Simulation summary

When InSc2AlO6 (R3, #146) is calculated with SevenNet-0 (machine-learned potential), the G_VRH is 73.03 GPa, the polycrystalline Young's modulus (Hill) is 192.1 GPa, the second-order elastic constant C11 is 295.8 GPa, the second-order elastic constant C12 is 148.5 GPa, the second-order elastic constant C13 is 111.0 GPa and the second-order elastic constant C33 is 240.9 GPa.
We ran MACE-MPA-0 (machine-learned potential) on Cu2TeSe (P3m1, #156) and found that its heat of formation is -0.1 eV/atom.
When Pt substituting for Ir (site 1 of 5) in Ru2Ir5Co5 (P3m1) (6.67% Pt) is calculated with r²SCAN, the D(E) averaged from about 0.4 eV below to about 0.4 eV above EF is 0.953 states/eV per atom, the spin polarization near EF is -7.62 %, the net μ_spin per cell is 32.03 Bohr magnetons and the maximum local spin moment is 2.098 Bohr magnetons.
When RuNiSi2 (P21) is calculated with PBE, the heat of formation is -0.6 eV/atom.